[LAK on r²SCAN geometries] amorphous indium gallium zinc oxide with an atomic ratio of In:Ga:Zn = 1:1:4, Zn atom (bonded to 4 O; 2.62 Å from the defect) at interstitial H (charge -1; as H on metal; nearest metals Zn at 1.7 Å, Zn at 1.8 Å, Zn at 2.4 Å, Zn at 2.6 Å and Zn at 2.6 Å) (remark: such values missed their lab check; a learned potential made the glass; usually not the lowest form at this charge): C_Q (e²qQ/h) of ⁶⁷Zn = 13.6 MHz
[DD-PBE0 on HSE06 geometries] elemental silicon-I, lattice vacancy complexed with a substitutional Al dopant, charge -2, spin 1/2, about C2h symmetry, nucleus: Si with 4 Si at 2.36 to 2.39 Å, 4.02 Å from the atom with the most spin, mean of 4 alike: Voronoi spin population of the atom = 0.009 electrons
[r²SCAN on r²SCAN+rVV10 geometries] H⁺ bound to O at the 180° (010) domain wall in orthorhombic Pca2_1 ZrO₂, locally Pbca boundary, tetragonal motif reversed, polar layers not offset, defect with charge +1 at (0.25, 0.75, 0.25) in the paraelectric parent cell, O site in 3-fold coordination, 54 Å² of boundary per defect, boundary motion via O ions crossing the metal-atom plane (remark: not checked against measurements; uncorrected for its images' field, which can attract the wall): barrier to the wall stepping through the defect in the more favourable direction = 0.681 eV, energy barrier for the domain wall to step through the defect in the harder direction = 0.732 eV, overall migration barrier of the domain wall past the defect in the easier direction = 0.764 eV, overall migration barrier of the domain wall past the defect in the harder direction = 0.785 eV
[harmonic transition-state theory on optB88-vdW//rev-vdW-DF2] reaction SiCH3* + H* → CH4* + Si* on Si-terminated tetragonal MoSi2(112) precovered with 14.5 O per nm², slab cell with a surface area of 1.24 nm² (remark: the same calculation in rev-vdW-DF2 missed its lab check on clean surfaces' barriers; the surface itself rearranges; the layer rearranges into a higher form than its reference, and a lower one may exist; the layer has a lower arrangement that the search missed; may include a further rebuilding of the surface; a lower minimum lies just before the saddle): log10(k_f/s⁻¹) at 200 °C, per site at unit coverages = -7.8, log10(k_f/s⁻¹) at 300 °C, per site at unit coverages = -4.0, log10(k_f/s⁻¹) at 400 °C, per site at unit coverages = -1.4